compound & symmetry & functional & remark & result \\
\hline
Ag$_3$AuTi$_2$ & P4mm, No. 99 & PET-OMat-S (machine-learned potential) & without LO-TO splitting & highest phonon wavenumber at q = 0 (without LO–TO splitting) 228 cm⁻¹ \\
TaAgCs$_2$Se$_4$ & Fddd, No. 70 & PBEsol & - & ΔE$_f$ -0.95 eV per atom \\